RPBE gives LaCuSb₂(102) (P4/nmm) a RPBE ΔE_ads(*H) of -0.06 eV, a CH₃ adsorption energy (RPBE) of 0.76 eV and a RPBE ΔΔE_ads (H − CH₃) of -0.83 eV.

the study of doping limits (r2SCAN+rVV10, against HSE06's band edges) gives CaBe₂As₂ (P3̄m1) a p-type doping limit relative to the valence band maximum of -1.17 eV and an n-type Fermi-level pinning position below the conduction band edge of 0.11 eV.

DFT (PBE) gives Ti₂InB₂ (P6̄m2) a V/N of 13.1 A^3/atom.

r2SCAN+rVV10 predicts that Li₂MgS₂ (P3̄m1) has a V/N of 15.9 A^3/atom.

r2SCAN+rVV10 predicts that Ca₂CdN₂ (I4/mmm) has a ΔE_f of -0.73 eV/atom.

r2SCAN meta-GGA predicts that KLa₅H₅S₄(011̄8) (R3m) has a specific surface energy of 0.61 J m⁻².

r2SCAN meta-GGA predicts that Th₃Cu₄Sn₄(011) (Immm) has a r²SCAN adsorption energy E_ads of molecularly adsorbed CH₄ of -0.26 eV.

RPBE predicts that Rh₃Ag/Ru(0001) under −1% strain has an ε_d of -1.77 eV, a minimum exchange energy with the second layer of 0.66 eV and an OH scaling-relation residual of 0.04 eV.

r2SCAN meta-GGA predicts that LaRhSi (P2₁3) has a net spin moment of 0.00 μB per atom.

PBEsol predicts that Ru: the Ru(0001) surface with 1 C and 3 O added, structure ea6789 has an E − E_start of -0.52 eV.

r2SCAN meta-GGA gives Li₇O₂I₃ (I4/mmm) an optical dielectric constant calculated with r2SCAN of 3.81.

r2SCAN meta-GGA gives ScNbO₄ (I4₁/a) a ΔE_f of -3.32 eV/atom.

r2SCAN with independent particles and HSE06's gap gives zircon-type TaBO₄ (gap: HSE06, wavelength: 589, thickness: 500) an independent-particle electronic dielectric constant of 4.39.

r2SCAN meta-GGA predicts that LaPa₃As₄ (Pm3̄m) has a max. atomic moment of 0.20 μ_B, a magnetic polarization J of 0.04 T, an abs(P(E_F)) of 9 % and an energetic preference for ferromagnetism over the lowest-lying alternative ordering of 0.4 meV per magnetic atom.

r2SCAN+rVV10 predicts that Be₂PoTe (R3m) has a ΔE_f of -0.28 eV/atom.

r2SCAN+rVV10 predicts that Tl₂C₂O₅ (C2/c) has a calculated density of 6.31 g/cm^3, a decomposition energy (negative if stable) of 31 meV per atom and an atomisation energy per atom of 5.08 eV/atom.

r2SCAN meta-GGA predicts that AlSi₅As₈ (P4̄2m) has a ΔE_f of -0.08 eV/atom.

RPBE gives the −1% strained Ir₃Au/Ru(0001) surface at 10000 Pa and 100 °C (remark: counted from water less hydrogen) a ΔE(O*) of 0.81 eV.

PBE gives AlIn₃P₃As on AlGa₃As₂Sb₂ (ε = −0.5%) with anion-first stacking (remark: positive if it keeps its carrier in the second material) a conduction band offset (CBO) of 0.189 eV.

r2SCAN meta-GGA gives IrPtSi₃(201) (Pnma) a specific surface energy of 1.84 J m⁻².

r2SCAN meta-GGA gives Zr₂Cu₃Al₁₀ (P4/mmm) a calculated density of 4.50 g/cm^3, a decomposition energy (negative if stable) of 70 meV per atom, an atomisation energy per atom of 4.25 eV/atom and a total density of states (TDOS) at E_F of 0.22 per eV per atom.

r2SCAN meta-GGA predicts that the (10-12) surface of Pd2ZrAl (P63/mmc) has a specific surface energy of 1.77 J m⁻².

r2SCAN meta-GGA predicts that α-Sr3(PO4)2 (R-3m) has an area-averaged γ of the equilibrium crystal shape (ECS) of 0.81 J m⁻², a flatness of the minimum-surface-energy crystal shape of 1.4, an elongation of the equilibrium crystal shape of 1 and a formation energy of a 5 nm nanoparticle of -3.075 eV/atom.

DFT (PBE) predicts that C15 LuRh₂(100) (Fd3̄m) has a workfunction of 3.80 eV.